We ran PBEsol ΔSCF on r²SCAN+rVV10 geometries on a C atom (bonded to 2 H, N and C; one of 2 alike) of intact adsorbed HNEt2 on hydroxylated monoclinic HfO2 (-111) facet with 2.3 terminal OH and 2.3 μ-OH groups per nm² (coverage = 0.76/nm2) (remark: not checked against measurements) and found that its core-level C 1s binding-energy shift (relative to C bonded to 2 H, N and C in gaseous HNEt2) is -0.59 eV.